r²SCAN predicts that Ti2NiRu (P4/mmm) has a mean atoms-in-molecules (AIM) basin volume for Ti of 9.7 Å3, a mean atoms-in-molecules (AIM) basin volume for Ni of 16.0 Å3 and a mean atoms-in-molecules (AIM) basin volume for Ru of 20.6 Å3. r²SCAN predicts that Ca2CuFeO3S (P4/nmm) has a mean atoms-in-molecules (AIM) basin volume for Ca of 12.1 Å3, a mean atoms-in-molecules (AIM) basin volume for Cu of 12.3 Å3, a mean atoms-in-molecules (AIM) basin volume for Fe of 7.8 Å3, a mean atoms-in-molecules (AIM) basin volume for O of 13.6 Å3 and a mean atoms-in-molecules (AIM) basin volume for S of 22.7 Å3. r²SCAN gives SrMg2WN4 (Pmn21) a mean atoms-in-molecules (AIM) basin volume for Sr of 17.7 Å3, a mean atoms-in-molecules (AIM) basin volume for Mg of 5.6 Å3, a mean atoms-in-molecules (AIM) basin volume for W of 12.3 Å3 and a mean atoms-in-molecules (AIM) basin volume for N of 19.1 Å3. r2SCAN+rVV10 gives C13H13F3N2O2 (P-1) a mean atoms-in-molecules (AIM) basin volume for C of 8.7 Å3, a mean atoms-in-molecules (AIM) basin volume for H of 6.3 Å3, a mean atoms-in-molecules (AIM) basin volume for O of 16.0 Å3, a mean atoms-in-molecules (AIM) basin volume for N of 12.6 Å3 and a mean atoms-in-molecules (AIM) basin volume for F of 15.2 Å3. r2SCAN+rVV10 gives Ti(HAsO4)2·H2O (P21/c) a mean atoms-in-molecules (AIM) basin volume for Ti of 6.8 Å3, a mean atoms-in-molecules (AIM) basin volume for H of 1.8 Å3, a mean atoms-in-molecules (AIM) basin volume for As of 7.6 Å3 and a mean atoms-in-molecules (AIM) basin volume for O of 15.4 Å3. r²SCAN gives Y5Mg2Ni2 (Cmce) a mean atoms-in-molecules (AIM) basin volume for Y of 21.3 Å3, a mean atoms-in-molecules (AIM) basin volume for Mg of 35.3 Å3 and a mean atoms-in-molecules (AIM) basin volume for Ni of 26.8 Å3. r²SCAN predicts that B-type Tm2Si2O7 has a mean atoms-in-molecules (AIM) basin volume for Tm of 12.1 Å3, a mean atoms-in-molecules (AIM) basin volume for Si of 2.8 Å3 and a mean atoms-in-molecules (AIM) basin volume for O of 13.8 Å3. r2SCAN+rVV10 gives Tl2HgReCl8 (P-1) a mean atoms-in-molecules (AIM) basin volume for Tl of 29.5 Å3, a mean atoms-in-molecules (AIM) basin volume for Hg of 25.9 Å3, a mean atoms-in-molecules (AIM) basin volume for Re of 13.3 Å3 and a mean atoms-in-molecules (AIM) basin volume for Cl of 28.9 Å3. r²SCAN gives Zr3NiRhIrAl3 (P-6) a mean atoms-in-molecules (AIM) basin volume for Zr of 13.7 Å3, a mean atoms-in-molecules (AIM) basin volume for Ni of 24.8 Å3, a mean atoms-in-molecules (AIM) basin volume for Rh of 25.7 Å3, a mean atoms-in-molecules (AIM) basin volume for Ir of 28.7 Å3 and a mean atoms-in-molecules (AIM) basin volume for Al of 10.2 Å3. r²SCAN gives Ba7Ir12B12 (R-3m) a mean atoms-in-molecules (AIM) basin volume for Ba of 27.7 Å3, a mean atoms-in-molecules (AIM) basin volume for Ir of 21.4 Å3 and a mean atoms-in-molecules (AIM) basin volume for B of 9.1 Å3. r²SCAN gives Heusler GdPd2In a mean atoms-in-molecules (AIM) basin volume for Gd of 16.1 Å3, a mean atoms-in-molecules (AIM) basin volume for Pd of 21.4 Å3 and a mean atoms-in-molecules (AIM) basin volume for In of 19.5 Å3. r²SCAN predicts that Ti4V3 (P21/m) has a mean atoms-in-molecules (AIM) basin volume for Ti of 14.5 Å3 and a mean atoms-in-molecules (AIM) basin volume for V of 18.6 Å3. r2SCAN+U predicts that Cs4Fe2O5 (C2/c) has a mean atoms-in-molecules (AIM) basin volume for Cs of 34.0 Å3, a mean atoms-in-molecules (AIM) basin volume for Fe of 10.2 Å3 and a mean atoms-in-molecules (AIM) basin volume for O of 17.9 Å3. r²SCAN predicts that LiPmS2 (R-3m) has a mean atoms-in-molecules (AIM) basin volume for Li of 4.1 Å3, a mean atoms-in-molecules (AIM) basin volume for Pm of 18.0 Å3 and a mean atoms-in-molecules (AIM) basin volume for S of 32.6 Å3. r2SCAN+U gives HoMn2O5 (Pbam) a mean atoms-in-molecules (AIM) basin volume for Ho of 12.5 Å3, a mean atoms-in-molecules (AIM) basin volume for Mn of 7.7 Å3 and a mean atoms-in-molecules (AIM) basin volume for O of 11.7 Å3. r²SCAN gives Cs2Li3AlO4 (Ibam) a mean atoms-in-molecules (AIM) basin volume for Cs of 29.9 Å3, a mean atoms-in-molecules (AIM) basin volume for Li of 3.0 Å3, a mean atoms-in-molecules (AIM) basin volume for Al of 3.6 Å3 and a mean atoms-in-molecules (AIM) basin volume for O of 18.3 Å3. r²SCAN gives CsBe2ScF8 (R-3) a mean atoms-in-molecules (AIM) basin volume for Cs of 37.5 Å3, a mean atoms-in-molecules (AIM) basin volume for Be of 1.3 Å3, a mean atoms-in-molecules (AIM) basin volume for Sc of 8.1 Å3 and a mean atoms-in-molecules (AIM) basin volume for F of 16.5 Å3. r2SCAN+rVV10 gives SrLa2SbN (P4/mmm) a mean atoms-in-molecules (AIM) basin volume for Sr of 19.2 Å3, a mean atoms-in-molecules (AIM) basin volume for La of 24.7 Å3, a mean atoms-in-molecules (AIM) basin volume for Sb of 46.9 Å3 and a mean atoms-in-molecules (AIM) basin volume for N of 15.8 Å3. r²SCAN predicts that Ag4ZnAl2 (R-3m) has a mean atoms-in-molecules (AIM) basin volume for Ag of 21.6 Å3, a mean atoms-in-molecules (AIM) basin volume for Zn of 13.0 Å3 and a mean atoms-in-molecules (AIM) basin volume for Al of 10.2 Å3. r²SCAN gives ZrSnTe (P4/nmm) a mean atoms-in-molecules (AIM) basin volume for Zr of 15.9 Å3, a mean atoms-in-molecules (AIM) basin volume for Sn of 25.4 Å3 and a mean atoms-in-molecules (AIM) basin volume for Te of 32.4 Å3. r2SCAN+U+rVV10 predicts that NiCoCl4 (P2/m) has a mean atoms-in-molecules (AIM) basin volume for Ni of 10.0 Å3, a mean atoms-in-molecules (AIM) basin volume for Co of 10.3 Å3 and a mean atoms-in-molecules (AIM) basin volume for Cl of 25.6 Å3. r²SCAN predicts that Ca2Ag5Au4 (Fmmm) has a mean atoms-in-molecules (AIM) basin volume for Ca of 15.1 Å3, a mean atoms-in-molecules (AIM) basin volume for Ag of 21.6 Å3 and a mean atoms-in-molecules (AIM) basin volume for Au of 24.8 Å3. r²SCAN gives Pd8Pt2Sn (C2/m) a mean atoms-in-molecules (AIM) basin volume for Pd of 15.0 Å3, a mean atoms-in-molecules (AIM) basin volume for Pt of 16.9 Å3 and a mean atoms-in-molecules (AIM) basin volume for Sn of 14.7 Å3. r²SCAN predicts that ZrNbMn2 (P4/mmm) has a mean atoms-in-molecules (AIM) basin volume for Zr of 17.8 Å3, a mean atoms-in-molecules (AIM) basin volume for Nb of 16.8 Å3 and a mean atoms-in-molecules (AIM) basin volume for Mn of 17.5 Å3.